First-principles data

At the r2SCAN level, the (201) surface plane of Ta3Si2 (space group P4/mbm) shows a surface energy of 2.2 J/m2.